[rVV10] GaSb3STe5 in R3m (remark: without LO-TO splitting): highest phonon wavenumber at q = 0 (without LO–TO splitting) = 198 1/cm